[B3LYP-D4/C-PCM with no outer waters] [Zr(NO2)(OH)3(H2O)2] (solvent: water), distorted octahedral, singlet, ligand bound by 1 O; ligand, in any protonation state: nitrite: Zr–O(ligand) bond length = 2.296 angstrom, shortest Zr–OH bond length = 1.987 angstrom, length of the longest zirconium–hydroxide bond = 1.993 angstrom, shortest zirconium–water bond length = 2.284 angstrom, longest Zr–water bond distance = 2.338 angstrom